DFT results

At the r²SCAN+rVV10 level, 2H-niobium diselenide (remark: the magnetic order is undecided) shows a site magnetic moment (max.) of 0.53 μB, a μ0M of 0.15 T, a magnitude of the spin polarisation P at the Fermi energy of 62 % and a min(E_non-FM) − EFM of 3 meV per magnetic atom.

At the r2SCAN meta-GGA level, Sr2Rh4B (I4/mmm) shows a formation enthalpy of -0.2 eV per atom.

At the HSE06 hybrid DFT level, Ag10 F1 O16 P4 Ru1 (C2) shows a calculated bandgap of 2.1 eV.

According to r²SCAN+rVV10, Be1 Cd1 Se2 (Pna2_1) has a formation enthalpy of -0.8 eV per atom.

According to the study of a defect in HSE06 (in r²SCAN's lattice), substitutional potassium on the barium site (K_{Ba}) in Ba2 In1 O6 Pa1 (R-3) has a depth of the defect donor level from the conduction band edge (HSE06 hybrid functional) of 4.93 eV, an EA − E_VBM of the defect (HSE06) of 0.30 eV and a deepest defect level from the nearest band edge (HSE06) of 0.30 eV.

According to r²SCANh, B8 Bi1 Nb7 O32 (I-42m) has a calculated band gap including spin-orbit coupling of 3.29 eV, a density of 5.65 g/cc and a signed distance to the hull of all other phases (positive above) of 32 meV per atom.

At the r2SCAN meta-GGA level, C2 Tc3 (Cmcm) shows a density of 9.74 g/cc, a signed distance to the hull of all other phases (positive above) of 270 meV per atom, a crystal binding energy relative to isolated atoms of 6.61 eV per atom and a DOS(EF) of 0.45 per eV per atom.

According to r²SCAN+U, strontium ferrate(VI) (P2_1/c) has a magnetization M of 0.0 μ_B/atom.

According to r2SCAN meta-GGA, cadmium pyrotantalate (Fd-3m) has a compression modulus of 174 GPa.

At the r2SCAN meta-GGA level, an Al8 C8 La3(02-21) slab (P-3m1) shows a γ_surf of 1.2 J/m2.

According to r2SCAN meta-GGA, Bi1 Mg3 N1 (Pm-3m) has a compression modulus of 81 GPa.

According to r2SCAN meta-GGA, B1 Cr1 Ge15 Nb31 (Cm) has a magnetization M of 0.0 μ_B/atom.

At the r2SCAN meta-GGA level, Al4 Ir2 Mn1 (Immm) shows a shear modulus of 95 GPa and a modulus of elasticity of 240 GPa.

According to r2SCAN meta-GGA, Ba1 Co1 N1 (Pnma) has a compression modulus of 54 GPa.

At the r2SCAN meta-GGA level, Cr1 Mn1 (Pm-3m) shows an average vacancy-set energy of 1.24 eV.

At the HSE06 hybrid DFT level, chalcopyrite magnesium germanium arsenide shows a calculated smallest valence-to-conduction band separation at the same k-point of 1.50 eV and a density of 4.15 g/cc.